Computed values

When the (11-20) rhombohedral Co-Cu-Al compound Co3Cu2Al2 surface in R3m, rhombohedral (5.2 Å thick layer) is calculated with DFT (PBEsol), the total magnetic moment per atom is 0.68 Bohr magnetons per atom.

When the neutral Ag vacancy (V_Ag) in tetragonal Hf-Au-Ag compound HfAuAg in I4mm, tetragonal (cell size N_atoms = 27) is calculated with r2SCAN meta-GGA, the average displacement of first-nearest-neighbor atoms away from the defect site is -0.050 Å and the max. displacement of host atoms is 0.152 Å.

When the (11-20) surface of SrTiSn3 in P63/mmc (13.8 Å film) is calculated with r2SCAN meta-GGA, the DOS within ~0.2 eV of E_F is 0.621 states/eV per atom.

We ran r2SCAN meta-GGA on SnSiGe2 in P-4m2 and found that its lattice parameter a is 4.117 Å and its lattice parameter c is 17.58 Å.

When orthorhombic Nb3SeS in Cmcm, orthorhombic is calculated with r²SCAN+D3(BJ), the ΔH_f is -0.82 eV per atom.

When a (100)-oriented surface of tetragonal lanthanum silver oxide (LaAgO) in P4/nmm, tetragonal (12.0 Å thick layer) is calculated with DFT-LDA, the VBM depth below vacuum is 2.56 eV.

When the neutral Ga vacancy (V_Ga) (3-fold site) in monoclinic Zr-Cu-Ga compound Zr2Cu2Ga3 in P2_1/m, monoclinic (cell size N_atoms = 28) is calculated with optB88-vdW, the DOS within ~0.4 eV of E_F is 0.510 states/eV per atom.

When the (11-20) surface of Ca2NCl in P63/mmc (7.2 Å film) is calculated with MACE-MPA-0 (machine-learned potential), the γ_surf is 0.84 J/m2.

When the (100) monoclinic Ru-Cu-Al compound Ru2CuAl6 surface in C2/m, monoclinic (16.7 Å thick layer) is calculated with r2SCAN meta-GGA, the average distance from each atom to its closest neighbor is 2.565 Å, the slab thickness d between the centres of the outermost atoms is 15.43 Å and the shortest interatomic distance is 2.480 Å.

We ran MACE-MPA-0 (machine-learned potential) on Pb substituting for Sn (site 1 of 2) in Sn2GeSi11 in Cm (1 in 6) and found that its ΔE_sub is 0.78 eV.

When a (100)-oriented surface of monoclinic scandium bismuth sulfide (ScBiS3) in P2_1/m, monoclinic (6.1 Å thick layer) is calculated with HISS+SOC, the theoretical band gap is 1.99 eV.

When the (100) orthorhombic Ta-Pd compound Ta3Pd surface in Cmmm, orthorhombic (5.2 Å thick layer) is calculated with EAM (force field), the γ_surf is 2.14 J/m2.